Simulation summary

amorphous InGaZnO$_4$ (a-InGaZnO$_4$), In atom (bonded to 6 O; 2.54 Å from the defect) at interstitial H (charge +1; as a hydroxyl; nearest metals Zn at 2.3 Å, Zn at 2.4 Å, Zn at 2.5 Å, In at 2.5 Å and In at 2.7 Å) / HSE06 on r2SCAN geometries (remark: such values missed their lab check, which had only other elements; a learned potential made the glass) / ¹¹⁵In nuclear quadrupole coupling constant (C_Q): 156 MHz